Calculated properties

[DFT (PBEsol)] SrHfO3 in P4/mbm: energy relative to the I4/mcm structure = 7.60 meV/atom
[rSCAN] cubic InS (indium sulfide) in Pm-3m (remark: doubtful: it includes the strain energy of another functional's geometry): energy relative to the I4/mcm structure = 340.3 meV/atom
[DFT (LDA)] hexagonal InSe (indium selenide) in P63/mmc (remark: doubtful: it includes the strain energy of another functional's geometry): energy relative to the I4/mcm structure = -14.79 meV/atom
[LDA (VWN)] cubic TlSe (thallium selenide) in F-43m (remark: doubtful: it includes the strain energy of another functional's geometry): energy relative to the I4/mcm structure = 156.1 meV/atom
[SevenNet-0 (machine-learned potential)] orthorhombic LaScO3 in Pnma: energy relative to the I4/mcm structure = -60.67 meV/atom
[AM05] rhombohedral YAlO3 (yttrium aluminum oxide) in R-3c (remark: doubtful: it includes the strain energy of another functional's geometry): energy relative to the I4/mcm structure = -19.76 meV/atom
[DFT (PBE)] orthorhombic LaAlO3 (lanthanum aluminum oxide) in Imma: energy relative to the I4/mcm structure = -0.54 meV/atom
[DFT (r2SCAN)] orthorhombic SrRuO3 (strontium ruthenium oxide) in Imma (remark: doubtful: it includes the strain energy of another functional's geometry): energy relative to the I4/mcm structure = -2.62 meV/atom
[DFT (PBEsol)] monoclinic TlAlF4 (thallium aluminum fluoride) in C2/c: energy relative to the I4/mcm structure = -2.83 meV/atom